formula	system	functional	remark	result
unsupported 6-cation-layer (001) slab cleaved from ferroelectric o-HfO2 (Pca21)	polar c axis, 1 O replaced by N on the positive surface and 1 by F on the negative surface per 26 Å² cell	r2SCAN+rVV10	not checked against measurements	mean bond length of N bound to 4 cations (inside the film) 2.13 Å; mean Bader charge of N bound to 4 cations (inside the film) -1.64 e
unsupported 8-cation-layer (110) slab cleaved from ferroelectric o-ZrO2 (Pca21)	substitutions of 2 N for 3 O on both sides, 1 per 37 Å² cell on each, polar c-axis	r2SCAN+rVV10	not checked against measurements	mean bond length of N bound to 4 cations (inside the film) 2.17 Å; mean Bader charge of N bound to 4 cations (inside the film) -1.71 e
unsupported 6-cation-layer (100) slab cleaved from ferroelectric o-Hf0.5Zr0.5O2 (Pca21)	polar axis: c, ordering: alternate Hf/Zr planes, surface substitution: O → NH, count on each face: 2 per 26 Å² cell	r2SCAN+rVV10	not checked against measurements	mean M–(μ_4-N) bond distance on the face with positive bound charge 2.17 Å; average Bader charge of N_4c on the P+ surface -1.67 e; mean bond distance to the cations for 2-coordinate NH2 on the positively polarised face 2.32 Å; mean net charge from Bader analysis of NH2 with 2 cation neighbours on the polarisation's positive face -0.67 e; mean M–(μ_2-O) bond distance on the face with positive bound charge 2.02 Å; average Bader charge of O_2c on the P+ surface -1.29 e